Simulation summary

Within r²SCAN, cubic AsAuPt₆ (space group No. 225) (on the lattice of Pt6AuSb) is found to have a mean NN distance of 2.838 angstrom and a ⟨dNN⟩ (As site, 12-fold coordination) of 2.838 angstrom.

Within r²SCAN, SnTiO3 (space group R-3m) (on the lattice of ZnTiO3) is found to have a mean NN distance of 1.918 angstrom and a ⟨dNN⟩ (Sn site, 6-fold coordination) of 2.404 angstrom.

Within PBEsol, HfCrPt4 (space group Pmmm) (on the lattice of HfMoPt4) is found to have a mean NN distance of 2.750 angstrom and a ⟨dNN⟩ (Cr site, 12-fold coordination) of 2.774 angstrom.

monoclinic MgNa₂SSe₃Sn (space group No. 8) (on the lattice of MgAg2SnSSe3) was studied in r²SCAN, where its mean NN distance equals 2.491 angstrom and its ⟨dNN⟩ (Na site, 4-fold coordination) equals 2.670 angstrom.

WAs2 (space group C2/m) (+1% biaxial strain in the (001) plane, other dimensions held) was studied in r²SCAN, where its mean NN distance equals 2.561 angstrom, its minimum distance from As to its nearest neighbors equals 2.460 angstrom and its first-shell As bond distance (max.) equals 2.990 angstrom.

Within r²SCAN, cubic Cd₂Ir (space group No. 225) (on the lattice of IrIn2) is found to have a mean NN distance of 2.754 angstrom and a ⟨dNN⟩ (Cd site, 4-fold coordination) of 2.754 angstrom.

Within HSE06+D3, cubic CH₄ (space group No. 217) (at 1.5 GPa) is found to have a mean NN distance of 1.087 angstrom, a minimum distance from C to its nearest neighbors of 1.087 angstrom and a first-shell C bond distance (max.) of 1.087 angstrom.

Within r²SCAN, RbLaO2 (space group P63/mmc) (on the lattice of KLaO2) is found to have a mean NN distance of 2.557 angstrom and a ⟨dNN⟩ (Rb site, 6-fold coordination) of 2.905 angstrom.

Within r²SCAN, monoclinic Pb₅S₄Se (space group No. 12) (on the lattice of Ca5S4Se) is found to have a mean NN distance of 2.855 angstrom and a ⟨dNN⟩ (Pb site, 6-fold coordination) of 2.873 angstrom.

Within r²SCAN, tetragonal Ta₃V (space group No. 123) (on the lattice of VW3) is found to have a mean NN distance of 2.704 angstrom and a ⟨dNN⟩ (Ta site, 8-fold coordination) of 2.704 angstrom.

Within r²SCAN, wolframite-type InO₄V (space group No. 13) (+1.5% biaxial strain in the (100) plane, other dimensions held) is found to have a mean NN distance of 1.841 angstrom, a minimum distance from In to its nearest neighbors of 2.097 angstrom and a first-shell In bond distance (max.) of 2.335 angstrom.

SrCaPI (space group R3m) (on the lattice of SrCaAsI) was studied in r²SCAN, where its mean NN distance equals 3.094 angstrom and its ⟨dNN⟩ (P site, 6-fold coordination) equals 2.980 angstrom.

tetragonal Cu₂TiZr (space group No. 99) (on the lattice of HfZrCu2) was studied in r²SCAN, where its mean NN distance equals 2.709 angstrom and its ⟨dNN⟩ (Ti site, 5-fold coordination) equals 2.711 angstrom.

rhombohedral HfMnO₃ (space group No. 148) (on the lattice of MnPtO3) was studied in r²SCAN, where its mean NN distance equals 2.014 angstrom and its ⟨dNN⟩ (Hf site, 6-fold coordination) equals 2.070 angstrom.

zinc-blende OZn (+2.4% uniaxial strain along [001], other dimensions held) was studied in HSE06, where its mean NN distance equals 1.995 angstrom, its minimum distance from O to its nearest neighbors equals 1.995 angstrom and its first-shell O bond distance (max.) equals 1.995 angstrom.

Within r²SCAN, wurtzite SeZn (+1.8% shear strain between [11-20] and [1-100]) is found to have a mean NN distance of 2.449 angstrom, a minimum distance from Se to its nearest neighbors of 2.449 angstrom and a first-shell Se bond distance (max.) of 2.457 angstrom.

cubic Sc₂Se₄Sr (space group No. 227) (on the lattice of SrLu2Se4) was studied in r²SCAN, where its mean NN distance equals 2.828 angstrom and its ⟨dNN⟩ (Sc site, 6-fold coordination) equals 2.803 angstrom.

Within r²SCAN, 4H-Ag (space group P63/mmc) (+2.4% uniaxial strain along [11-20], other dimensions held) is found to have a mean NN distance of 2.907 angstrom, a minimum distance from Ag to its nearest neighbors of 2.907 angstrom and a first-shell Ag bond distance (max.) of 2.980 angstrom.

rhombohedral AgBr₆Ca₂Li (space group No. 146) (on the lattice of LiCa2AgCl6) was studied in r²SCAN, where its mean NN distance equals 2.629 angstrom and its ⟨dNN⟩ (Br site, 4-fold coordination) equals 2.732 angstrom.

Within r²SCAN, orthorhombic BaGa₂S₂Se₂ (space group No. 66) (on the lattice of BaAl2S2Se2) is found to have a mean NN distance of 2.465 angstrom and a ⟨dNN⟩ (Ga site, 4-fold coordination) of 2.354 angstrom.

Within r²SCAN, rhombohedral Pb₃S₄Sn (space group No. 166) (+2.4% biaxial strain in the (0001) plane, other dimensions held) is found to have a mean NN distance of 3.007 angstrom, a minimum distance from S to its nearest neighbors of 2.974 angstrom and a first-shell S bond distance (max.) of 3.032 angstrom.

PtPd3 (space group P-6m2) (on the lattice of PtAu3) was studied in r²SCAN, where its mean NN distance equals 2.847 angstrom and its ⟨dNN⟩ (Pd site, 12-fold coordination) equals 2.884 angstrom.

orthorhombic CHf₃O₂ (space group No. 71) (on the lattice of Hf3CN2) was studied in r²SCAN, where its mean NN distance equals 2.236 angstrom and its ⟨dNN⟩ (O site, 6-fold coordination) equals 2.319 angstrom.

Within HSE06, trigonal F₆InNaSn (space group No. 149) (+1% biaxial strain in the (0001) plane, other dimensions held) is found to have a mean NN distance of 2.117 angstrom, a minimum distance from Na to its nearest neighbors of 2.356 angstrom and a first-shell Na bond distance (max.) of 2.356 angstrom.

rhombohedral GeSi (space group No. 166) (+1.5% biaxial strain in the (0001) plane, other dimensions held) was studied in r²SCAN, where its mean NN distance equals 2.413 angstrom, its minimum distance from Ge to its nearest neighbors equals 2.413 angstrom and its first-shell Ge bond distance (max.) equals 2.450 angstrom.

Within PBEsol, monoclinic Ag₂LaSe₆Sr₂Y (space group No. 8) (on the lattice of Sr2YLuAg2Se6) is found to have a mean NN distance of 2.779 angstrom and a ⟨dNN⟩ (La site, 6-fold coordination) of 2.931 angstrom.

Within r²SCAN, tetragonal GaMgTaZn (space group No. 119) (on the lattice of TaZnGaAl) is found to have a mean NN distance of 2.660 angstrom and a ⟨dNN⟩ (Mg site, 12-fold coordination) of 2.803 angstrom.

cubic CoFeSiTi (space group No. 216) (on the lattice of CrFeCoSi) was studied in PBEsol, where its mean NN distance equals 2.401 angstrom and its ⟨dNN⟩ (Ti site, 8-fold coordination) equals 2.401 angstrom.

Within r²SCAN, rhombohedral MoNbP₃V (space group No. 146) (+1.6% biaxial strain in the (0001) plane, other dimensions held) is found to have a mean NN distance of 2.467 angstrom, a minimum distance from Nb to its nearest neighbors of 2.494 angstrom and a first-shell Nb bond distance (max.) of 2.516 angstrom.

Within rVV10, rhombohedral AlCa₂Ga (space group No. 160) (on the lattice of Ba2GaAl) is found to have a mean NN distance of 2.900 angstrom and a ⟨dNN⟩ (Ca site, 6-fold coordination) of 3.310 angstrom.

orthorhombic AsPt₂ (space group No. 71) (on the lattice of Ni2As) was studied in PBEsol, where its mean NN distance equals 2.334 angstrom and its ⟨dNN⟩ (Pt site, 9-fold coordination) equals 2.474 angstrom.

Within r²SCAN, tetragonal InN₄Sc₃ (space group No. 123) (+1.5% uniaxial strain along [001], other dimensions held) is found to have a mean NN distance of 2.262 angstrom, a minimum distance from Sc to its nearest neighbors of 2.244 angstrom and a first-shell Sc bond distance (max.) of 2.357 angstrom.